Calculated properties

Ta3ZrC4 (#187) / PET-MAD-S 1.6 (machine-learned potential) / formation energy -0.67 eV per atom
HgCdSn2Sb4 (#82) / PET-OMat-S (machine-learned potential) / formation energy 0.01 eV per atom